Computed values

- Fe6 Ga2 N1 (space group P4/mmm, no. 123): HSEsol largest spin moment on one atom 2.813 μB
- Ge1 Mn7 (space group Fm-3m, no. 225): DFT-LDA density of states within about 0.2 eV of the Fermi level 1.957 states/eV per atom, spin polarisation near the Fermi level 8.05 %, largest spin moment on one atom 2.585 μB
- Ba1 Lu2 O5 Pd1 (space group P4/mbm, no. 127): SevenNet-0 (machine-learned potential) elastic constant C44 64.21 GPa, Poisson's ratio (Hill average) 0.315, longitudinal speed of sound in a polycrystal 5.059 km/s, transverse speed of sound in a polycrystal 2.631 km/s, elastic Debye temperature 367.3 K
- W3MoO12 (space group I4mm), +2% biaxial strain in the (110) plane: r²SCAN volume 14 Å³/atom
- Cu1 Nb1 O3 (space group P21/c, no. 14), (001)-plane biaxial strain: +1%: r²SCAN lattice constant a 5.698 Å, lattice constant b 5.177 Å, lattice constant c 7.589 Å, density 6.093 g/cm³, mean distance to the nearest neighbour 1.929 Å, shortest distance from O to its first shell of neighbours 1.915 Å
- W3SSe5 (space group Cm): r2SCAN+rVV10 energy of formation -0.5 eV/atom
- Pd5 Ti2 Zr1 (space group I4/mmm, no. 139): PET-OMAD-S (machine-learned potential) volume 16 Å³/atom
- Zr6RuSi2 (space group P-62m), on the lattice of Zr6RuGa2: r²SCAN mean distance to the nearest neighbour 2.805 Å, mean distance from the Si site to its 9 nearest neighbours 2.939 Å
- WMoS3Se, sheet, -2% uniaxial strain in its plane, at right angles to a shortest lattice vector: PET-OMat-S (machine-learned potential) lowest optical phonon at the zone centre (negative if imaginary) 126.2 cm⁻¹
- C3H6CrN2O6 (space group P21/m, no. 11): SG4 calculated smallest direct gap 1.379 eV
- Hg1 Se1 Te4 Zn4 (space group P1, no. 1), (001)-plane biaxial strain: +2.4%: Stillinger-Weber (force field) volume 29 Å³/atom
- Al1 Ta5 W4 (space group P4/mmm, no. 123): HSE energy of formation -0.1 eV/atom
- O12 Re1 W3 (space group Im-3m, no. 229): GGA-PBEsol (remark: doubtful) density of states within about 0.4 eV of the Fermi level 0.127 states/eV per atom
- Pb2SnCdTe4 (space group R-3m): OFR2 calculated smallest direct gap 0.721 eV
- alpha-PbO2, P = 8 GPa: vdW-DF-cx calculated band gap 0.0 eV; vs experiment: PbO2 (β, P42/mnm) at ambient pressure: optical gap 1.7 eV
- Co4 Re1 Ti1 (space group F-43m, no. 216): r²SCAN density 10.69 g/cm³, mean distance to the nearest neighbour 2.475 Å, lattice constant a 6.634 Å, mean distance from the Re site to its 16 nearest neighbours 2.781 Å